Calculated properties

cubic Th3Cd2C (P4_132, No. 213), (110) surface | r2SCAN | work function: 3.26 eV
tetragonal Sc2Mg3Ag3 (P4/mmm, No. 123) | Meep, on r2SCAN | wire-grid extinction ratio at 365 nm: 20.3 dB | wire-grid transmittance at 365 nm: 64 %
cubic Sc3BiO (Pm-3m, No. 221), (111) surface | r2SCAN+rVV10 | work function: 3.76 eV
tetragonal Nb4CrSi3 (I4/mcm, No. 140), (301) surface | r2SCAN | work function: 4.08 eV
ilmenite-type MgSnO3 (R-3, No. 148) | HSE06 | energy of formation: -2.13 eV per atom
trigonal CuSn2Sb3 (P3m1, No. 156), (01-13) surface | r2SCAN+rVV10 (remark: perhaps lowered by a distortion) | surface energy: 0.46 J/m²
orthorhombic SrZnF4 (Cmc2_1, No. 36) | r2SCAN+rVV10 | static permittivity: 10.5
trigonal Ca4Ta2O9 (P-3c1, No. 165), temperature: 300, mass of: Ca, mass: 65.4 | Boltzmann equation in r2SCAN, with Ca's mass set to 65.4 | mean lattice thermal conductivity at 300 K by the Boltzmann equation in r2SCAN, with one element's mass changed: 4.56 W/(m K) | lattice thermal conductivity in its best direction at 300 K by the Boltzmann equation in r2SCAN, with one element's mass changed: 4.98 W/(m K) | lattice thermal conductivity in its worst direction at 300 K by the Boltzmann equation in r2SCAN, with one element's mass changed: 4.36 W/(m K) | ratio of the best direction's lattice thermal conductivity to the worst's at 300 K by the Boltzmann equation in r2SCAN, with one element's mass changed: 1.14 | mean lattice thermal conductivity with one isotope of each element at 300 K by the Boltzmann equation in r2SCAN, with one element's mass changed: 4.61 W/(m K) | mean width of the phonons, as a share of their frequency, at 300 K by the Boltzmann equation in r2SCAN, with one element's mass changed: 2.25 %
Y2GeAs (Cmcm) | r2SCAN+rVV10 | energy of formation: -1.40 eV per atom
orthorhombic Rb2CuTaS4 (Fddd, No. 70) | HSEsol, of the electrons alone, at long wavelengths | birefringence: 0.299 | refractive index: 1.955
trigonal InSb4Se7 (P-3m1, No. 164) | r2SCAN+rVV10, with independent particles | film's extinction coefficient k at 248 nm: 2.44 | film's refractive index n at 248 nm: 0.92
geikielite (MgTiO3), temperature: 300, mass of: Mg, mass: 55.9 | Boltzmann equation in r2SCAN, with Mg's mass set to 55.9 | share of the lattice thermal conductivity that is tunnelling between modes at 300 K by the Boltzmann equation in r2SCAN, with one element's mass changed: 4.59 % | share of the heat-carrying phonons' scattering that is by four-phonon collisions at 300 K by the Boltzmann equation in r2SCAN, with one element's mass changed: 4.7 % | free path beyond which half of the heat is carried at 300 K by the Boltzmann equation in r2SCAN, with one element's mass changed: 61.7 nm | lattice thermal conductivity along a at 300 K by the Boltzmann equation in r2SCAN, with one element's mass changed: 10.89 W/(m K) | lattice thermal conductivity along b at 300 K by the Boltzmann equation in r2SCAN, with one element's mass changed: 10.89 W/(m K) | lattice thermal conductivity along c at 300 K by the Boltzmann equation in r2SCAN, with one element's mass changed: 10.80 W/(m K)